First-principles data

When stannite Cu$_{2}$HgSiTe$_{4}$ (space group I$\bar{4}$2m, no. 121) ((001) in-plane biaxial strain of -3.6%, no out-of-plane cell relaxation) is calculated with DFT-PBEsol, the lowest optical phonon at the zone centre (negative if imaginary) is 27.77 cm⁻¹.
When AgInPCl (space group P3m1, no. 156) is calculated with DFT-PBE, the lowest optical phonon at the zone centre (negative if imaginary) is 24.49 cm⁻¹.
We ran PET-MAD-S 1.6 (machine-learned potential) on La$_{3}$ScC (space group Pm$\bar{3}$m, no. 221) and found that its lowest optical phonon at the zone centre (negative if imaginary) is 65.66 cm⁻¹.
We ran PET-OMat-S (machine-learned potential) on P$_{2}$WO$_{8}$ (space group Pnnm, no. 58) and found that its lowest optical phonon at the zone centre (negative if imaginary) is 61.63 cm⁻¹.
We ran MACE-MPA-0 (machine-learned potential) on wolframite-type GaTaO4 (space group P2/c) and found that its lowest optical phonon at the zone centre (negative if imaginary) is 106.8 cm⁻¹.
When hexagonal close-packed zirconium is calculated with DFT-r2SCAN, the lowest optical phonon at the zone centre (negative if imaginary) is 88.29 cm⁻¹.
We ran PET-MAD-S 1.6+D3(BJ) (machine-learned potential) on ordered GaP$_{0.8}$As$_{0.2}$ (space group R3m, no. 160) and found that its lowest optical phonon at the zone centre (negative if imaginary) is 51.80 cm⁻¹.
When Tl4PtNiH4 (space group P4/mmm) is calculated with MACE-MPA-0 (machine-learned potential), the lowest optical phonon at the zone centre (negative if imaginary) is -40.38 cm⁻¹.
We ran EAM (force field) on NiAg3 (space group P4/mmm) and found that its lowest optical phonon at the zone centre (negative if imaginary) is 84.51 cm⁻¹.
We ran PBE+D3(BJ) on Hf$_{3}$S$_{4}$Se$_{2}$ (space group P$\bar{3}$m1, no. 164) ((0001) plane strained biaxially by +2%) and found that its lowest optical phonon at the zone centre (negative if imaginary) is 20.26 cm⁻¹.
When Zr$_{2}$SiAs (space group Pmn2$_{1}$, no. 31) is calculated with PET-MAD-S 1.6 (machine-learned potential), the lowest optical phonon at the zone centre (negative if imaginary) is 71.98 cm⁻¹.
We ran PET-MAD-S 1.6 (machine-learned potential) on ScH2F (space group P4/mmm) (on the lattice of InH2F) and found that its lowest optical phonon at the zone centre (negative if imaginary) is -398.7 cm⁻¹.